Computed values

Compound & Space group & Theory & Result \\
\hline
K3SbS2F4 & P1 & r2SCAN+rVV10 & density 2.94 g/cm³; cohesive energy 3.68 eV/atom \\
RbGdPdO3 & #12 & DFT (r2SCAN) & density 6.89 g/cm³; energy above competing phases 8 meV/atom; cohesive energy 5.04 eV/atom \\
SrEuHf2O6 & #65 & DFT (r2SCAN) & density 8.41 g/cm³; energy above competing phases 22 meV/atom; cohesive energy 6.99 eV/atom \\
EuSiO3 & P212121 & DFT (r2SCAN) & density 5.36 g/cm³; energy above competing phases 41 meV/atom; cohesive energy 6.23 eV/atom \\
N2S3O5 & #8 & r2SCAN+D4 & density 2.04 g/cm³; energy above competing phases 230 meV/atom \\
CPNCl2 & #4 & r2SCAN+D4 & density 1.75 g/cm³; energy above competing phases 487 meV/atom \\
CsLu3F10 & #187 & DFT (r2SCAN) & density 5.94 g/cm³; energy above competing phases 29 meV/atom; cohesive energy 5.80 eV/atom \\
NaCaZr2F11 & #12 & DFT (r2SCAN) & density 3.23 g/cm³; energy above competing phases 16 meV/atom; cohesive energy 5.58 eV/atom \\